ZrGe2N4 [R3m], +3% uniaxial strain along [0001] by PBEsol -> energy relative to the unstrained cell 5.492 meV/atom, uniaxial stress, positive in tension 5.028 GPa
WNi [P4/mmm] by PBEsol -> density 15.54 g/cm³, mean distance to the nearest neighbour 2.633 Å, lattice constant a 2.643 Å, lattice constant c 3.711 Å, mean distance from the Ni site to its 14 nearest neighbours 2.790 Å
BiSbN2Cl2 [Cmmm], at 4.5 GPa by PBE -> longest distance from N to its first shell of neighbours 2.260 Å, change in volume -5.496 %
ordered Sc0.5In0.5N [Pmn21], +2.4% axial strain in the [001] direction by r2SCAN -> lowest optical phonon at the zone centre (negative if imaginary) 95.52 cm⁻¹, mean electronic relative permittivity 6.383, long-wavelength refractive index (mean over directions) 2.526
TiW [Pm-3m] by PBE -> volume 16.0 Å³ per atom
hafnium germanate [Cmmm], +1% equibiaxial strain in (001) by LAK -> hole mass (harmonic mean over directions) 1.737 m_e, energy relative to the unstrained cell 1.993 meV/atom, mean in-plane stress, positive in tension 3.950 GPa
manganese telluride [P63/mmc], at 3 GPa by PBEsol (remark: doubtful) -> density of states within about 0.2 eV of the Fermi level 0.508 states/eV per atom
gallium antimonate [P3121] by PBEsol (remark: doubtful: it includes the strain energy of another functional's geometry) -> energy of formation -1.25 eV per atom
Hg4SSeTe2 [P3m1] by PBE -> volume 32.8 Å³ per atom
alpha-lithium nitride by PBEsol (remark: doubtful) -> mean electronic relative permittivity 5.931, long-wavelength refractive index (mean over directions) 2.435 [measured: refractive index 2.12 (at 589 nm)]
In2Al4As4BiP [P3m1], at 1.5 GPa by r2SCAN -> volume 24.9 Å³ per atom
ordered Cd0.5Zn0.5S [P3m1], -2% equibiaxial strain in (11-20) by PET-OMAD-S (machine-learned potential) -> energy relative to the unstrained cell 5.600 meV/atom, mean in-plane stress, positive in tension -1.992 GPa